Ti3Ni4 [R-3], Zr substituting for Ni (8-fold site), 6.25% Zr by HSE => mean density of states in a window of roughly ±0.4 eV centred on EF 0.579 states/eV per atom
BiSn3Cu4 [Pmm2, #25] by GGA-PBEsol => bulk modulus B0 89 GPa
MnP-type PdSi [Pnma], Mg substituting for Pd, 1 in 16 by HISS => mean density of states in a window of roughly ±0.4 eV centred on EF 0.227 states/eV per atom
ZnCd2MgSe4 [P3m1, #156], (11-20)-oriented surface, 4.2 Å film by r²SCAN => surface formation energy 0.3 J m-2
Ga2AuBa [R-3m, #166], (11-20)-oriented surface, 6.6 Å film by r²SCAN => mean density of states in a window of roughly ±0.2 eV centred on EF 0.465 states/eV per atom
Hg4BeTe5 [Cm, #8], (010)-oriented surface, 8.9 Å film by GGA-PBEsol => computed smallest direct gap 0.850 eV
Al2Au6PdNi7 [C2, #5] by PET-OMat-S (machine-learned potential) => mean atomic volume 14 Å³/atom
ZnCr4C2P [P-6m2, #187], (11-20)-oriented surface, 4.3 Å film by GGA-PBEsol => magnetic moment per atom 0.3 μB/atom
K2CdSnS4 [C2], neutral K interstitial, 32-atom cell, from the pure elements by r²SCAN => formation energy E_f 0.1 eV
SnY2CaN [P4/mmm, #123], Y_Ca^{0}, 30-atom cell, from the pure elements by LDA (remark: doubtful: it includes the strain energy of another functional's geometry) => formation energy E_f -0.2 eV
GaAlIn4Zr6 [I4/mmm, #139] by HISS => mean density of states in a window of roughly ±0.4 eV centred on EF 0.486 states/eV per atom, ω_max(Γ) of the simulation cell 320.2 cm-1, formation energy referenced to the P4/mmm phases of Zr3In2Al and Zr3In2Ga 1.905 meV/atom
Sc6InAl5 [C2/m], Si substituting for Al (site 3 of 3), 1 in 10 by LDA => mean density of states in a window of roughly ±0.4 eV centred on EF 0.668 states/eV per atom